According to rev-vdW-DF2, adsorbed MoN on Mo(110) has a shortest Mo_ads–Mo_surf distance of 2.44 angstrom, a nearest-neighbour N_ads–Mo_surf distance of 2.04 angstrom and a d(Mo–N) in the adsorbate of 2.03 angstrom.
At the rev-vdW-DF2 level, MoO2(NH2)Br/β-Mo2N(001) (mixed Mo/N termination) shows a shortest Mo_ads–Mo_surf distance of 2.70 angstrom, a nearest-neighbour Br_ads–Mo_surf distance of 2.63 angstrom, a nearest-neighbour N_ads–Mo_surf distance of 2.16 angstrom, a nearest-neighbour O_ads–Mo_surf distance of 1.99 angstrom, a d(Mo–Br) in the adsorbate of 2.69 angstrom and a d(Mo–N) in the adsorbate of 2.17 angstrom.
At the rev-vdW-DF2 level, Mo(PF3)(ads) on Mo3Si(110) with Si termination shows a shortest Mo_ads–Mo_surf distance of 2.37 angstrom, a nearest-neighbour Mo_ads–Si_surf distance of 2.60 angstrom, a d(Mo–P) in the adsorbate of 2.39 angstrom and a longest fluorine-phosphorus bond length in the adsorbate of 1.59 angstrom.